Computed values

Within DFT-PBE, Fe2CoPd (P4/mmm) (-0.8% uniaxial strain along [100]) is found to have a theoretical band-gap energy of 0.00 eV. YSb5O12 (R-3m) was studied in HSE06@PBE, where its theoretical band-gap energy equals 4.46 eV. Within DFT-r2SCAN, Ba2SbNbTe6 (P-3m1) is found to have a theoretical band-gap energy of 0.00 eV. HfN (Fm-3m) (on the lattice of HfC) was studied in DFT-PBEsol, where its theoretical band-gap energy equals 0.00 eV. Experimentally, unstrained HfN (Fm-3m) has a band gap of 0 eV (a metal, no gap). Within DFT-HSE06, SrTiO3 (Amm2) is found to have a theoretical band-gap energy of 3.50 eV. Experiment gives SrTiO3 (perovskite) a band gap of 3.2 eV (indirect, approximate). Within DFT-PBEsol, GeSi3C3Sn (P3m1) (+0.75% biaxial strain in the (10-10) plane) is found to have a theoretical band-gap energy of 0.00 eV. A sheet of CuAlI4 was studied in HSE03, where its theoretical band-gap energy equals 1.38 eV. Mg2CdZnS4 (P3m1) (on the lattice of Mg2CdZnSe4) was studied in DFT-PBE, where its theoretical band-gap energy equals 1.63 eV. Within PBE0@PBE, ZnSiN2 (R3m) (+2.4% biaxial strain in the (0001) plane, other dimensions held) is found to have a theoretical band-gap energy of 2.61 eV. BaSrTi2O6 (P4/mmm) (on the lattice of BaSrHf2O6) was studied in PBEsol0, where its theoretical band-gap energy equals 3.42 eV. When Ba0.5Sr0.5TiO3 (alloy, Pm-3m) is measured, the optical gap is 3.96 eV (film). In3P2As (P3m1) was studied in revPBE+D3(BJ), where its theoretical band-gap energy equals 0.41 eV. Within rev-vdW-DF2, SnPt2Se6 (P-3m1) (+1% biaxial strain in the (0001) plane) is found to have a theoretical band-gap energy of 0.00 eV. CdZnS2 (P-4m2) (+2% uniaxial strain along [110], other dimensions held) was studied in DFT-HSE06, where its theoretical band-gap energy equals 2.28 eV. wurtzite ZnSe was studied in GLLB-SC, where its theoretical band-gap energy equals 2.40 eV. Experimentally, it has a band gap of 2.8 eV (wurtzite, 300 K, direct). C (Fd-3m) (+3.6% biaxial strain in the (001) plane) was studied in GW (G₀W₀@PBE), where its theoretical band-gap energy equals 4.21 eV. In the lab, unstrained C (diamond, Fd-3m) shows a band gap of 5.5 eV (bulk). GeSiO4 (Cmmm) (+3% biaxial strain in the (001) plane, other dimensions held) was studied in HSE06@PBE, where its theoretical band-gap energy equals 4.37 eV.